Calculated properties

formula; space group; system; theory; remark; result
CaSc2Si2O8; P-3c1; -1.6% biaxial strain in the (0001) plane; rigid-ion Morse (force field); -; "energy relative to the unstrained cell 3.957 meV/atom; mean in-plane stress, positive in tension -2.661 GPa"
strontium hexaboride; Pm-3m; -1.6% uniaxial strain along [110]; vdW-DF-C09; -; "energy relative to the unstrained cell 1.698 meV/atom; uniaxial stress, positive in tension -3.213 GPa"
SnGeO4; Cmmm; +3.6% shear strain between [001] and [010]; MACE-MPA-0 (machine-learned potential); -; "energy relative to the unstrained cell 3.647 meV/atom; shear stress 2.911 GPa"
In6NP3Sb2; P3m1; -2.4% uniaxial strain along [1-100]; r2SCAN; -; "energy relative to the unstrained cell 3.012 meV/atom; uniaxial stress, positive in tension -1.550 GPa"
karrooite (MgTi2O5); Cmcm; +1% biaxial strain in the (001) plane; GFN1-xTB (tight binding); -; "energy relative to the unstrained cell 1.659 meV/atom; mean in-plane stress, positive in tension 2.631 GPa"
In3Ga2AlSb6; Cm; +1.5% biaxial strain in the (001) plane; PBEsol; -; "energy relative to the unstrained cell 4.091 meV/atom; mean in-plane stress, positive in tension 1.390 GPa"
WTiV2O8; C2/m; +4.5% uniaxial strain along [100]; PET-OMat-S (machine-learned potential); -; "energy relative to the unstrained cell 9.410 meV/atom; uniaxial stress, positive in tension 6.042 GPa"
Ag5CuSn2; Pmm2; +2.4% uniaxial strain along [100]; PET-MAD-S 1.6 (machine-learned potential); -; "energy relative to the unstrained cell 2.052 meV/atom; uniaxial stress, positive in tension 1.476 GPa"
WC-type tungsten mononitride; -; +1% biaxial strain in the (0001) plane; PBE; doubtful; energy relative to the unstrained cell 3.939 meV/atom
HfTa2NbC4; P2/m; +1.5% shear strain between [010] and [001]; PET-OMAD-S (machine-learned potential); doubtful: a label or description may not fit the structure that was computed; "energy relative to the unstrained cell 1.254 meV/atom; shear stress 2.389 GPa"
divanadium hydride; I4_1/amd; -1% biaxial strain in the (001) plane; r2SCAN; doubtful; energy relative to the unstrained cell 2.128 meV/atom
MgCdHgSe3; P3m1; +1.6% biaxial strain in the (11-20) plane; MACE-MPA-0 (machine-learned potential); -; "energy relative to the unstrained cell 3.144 meV/atom; mean in-plane stress, positive in tension 1.069 GPa"
InGaAlP3; P3m1; +2% biaxial strain in the (10-10) plane, other dimensions held; PET-OMat-S (machine-learned potential); -; "energy relative to the unstrained cell 9.338 meV/atom; mean in-plane stress, positive in tension 3.166 GPa"
wurtzite magnesium telluride; P6_3mc; +0.8% biaxial strain in the (11-20) plane; PET-MAD-S 1.6 (machine-learned potential); -; "energy relative to the unstrained cell 0.798 meV/atom; mean in-plane stress, positive in tension 0.452 GPa"
ordered Sn0.125Si0.375Ge0.5; Amm2; +2.4% biaxial strain in the (010) plane; MACE-MPA-0 (machine-learned potential); -; "energy relative to the unstrained cell 9.514 meV/atom; mean in-plane stress, positive in tension 2.606 GPa"
ordered Cd0.5Zn0.5S0.5Se0.5; Pmm2; +1.5% biaxial strain in the (100) plane; Stillinger-Weber (force field); -; "energy relative to the unstrained cell 4.144 meV/atom; mean in-plane stress, positive in tension 1.841 GPa"